HSE12 predicts that rhombohedral VAuF₆ (space group R-3, No. 148) has a volume of 16 Å³ per atom. DFT (r2SCAN) gives trigonal MoV₄Si₃C₈ (space group P3m1, No. 156) a density of states within about 0.4 eV of the Fermi level of 0.496 states/eV per atom. DFT-PBEsol predicts that cubic ZnFe₄Ti (space group F-43m, No. 216) (biaxial ε∥ = +1.6%, (110) plane) (remark: doubtful) has a net moment of 1.0 μB per atom. HISS predicts that tetragonal Sn₂Cu₄La (space group I4/mcm, No. 140) has a volume of 18 Å³ per atom. DFT (LDA) predicts that TaMoNiGa5 (space group Pmm2) has a calculated band gap of 0.0 eV. MACE-MPA-0 (machine-learned potential) predicts that OsAg2CuO4 (space group P2/m) (remark: doubtful: it relaxed to a cell whose proportions differ from the given one's by over 8%) has a volume of 13 Å³ per atom. r2SCAN+D3(BJ) gives C10H10Cl2CdN6O2 (space group P-1) (remark: doubtful) a hole mass (harmonic mean over directions) of 2.293 m_e. DFT (r2SCAN) predicts that tetragonal GaCd₂LiSe₄ (space group I-42m, No. 121) has a hole mass (harmonic mean over directions) of 0.397 m_e. hybrid DFT (HSE06) gives La6GdSe8 (space group Fm-3m) (remark: doubtful) a density of states within about 0.4 eV of the Fermi level of 0.395 states/eV per atom. PBE0-1/3 gives cubic MnMg₆O₈ (space group Fm-3m, No. 225) ([001] axis strained uniaxially by +1%) a largest spin moment on one atom of 3.045 μB. HISS gives La4Zn4Mg3In (space group Pm) a calculated band gap of 0.0 eV. DFT (r2SCAN) gives cubic Co₂₁Mn₂B₆ (space group Fm-3m, No. 225) (biaxial ε∥ = -1.5%, (001) plane) a density of states within about 0.4 eV of the Fermi level of 0.914 states/eV per atom, a spin polarisation near the Fermi level of -52.13 % and a largest spin moment on one atom of 3.488 μB.